[HSE06+D3] BaGeN2 (I-42d, No. 122): total magnetic moment per atom = 0.00 μ_B/atom
[r²SCAN] TaRhTe2 (P2/c): total magnetic moment per atom = 0.00 μ_B/atom
[r²SCAN] Co2Mg3 (P4_132, No. 213), (100) slab: E_surf = 1.18 J/m2
[RPA, on RPBE's structures] Ag3Hg2Sc (C2/m, No. 12), (001) slab, sites: 1: ΔE_H* (RPA) = 0.41 eV